1. aqueous Sn-O scission with HCl as the etching species (Sn(OH)₂F-OSn(OH)₃ cluster for SnO₂), pathway with the new ligand coordinating to the metal first, 3 additional explicit waters, preformed etchant complex at 1 mol/L: PBE0-D3(BJ)/SMD//B3LYP-D4 (remark: this method missed its lab check; includes the metal's uptake of water; the metal may hold too few waters; forms with a further bridge, which can be much lower, were left out) G(reactant complex) − G(separated reactants) at 25 °C -84.7 kJ/mol, ΔG of TS1 for Sn-Cl bond formation at 25 °C with respect to the separate reactants -65.2 kJ/mol, free energy at 25 °C of the intermediate with the bond unbroken and a new non-aqua ligand on the metal centre, relative to the isolated reactants -127.0 kJ/mol, Gibbs energy of the Sn–O cleavage transition state (TS2) at 25 °C measured from the reactants at infinite separation -80.8 kJ/mol, free energy of the product complex with respect to the isolated reactants at 25 °C -104.0 kJ/mol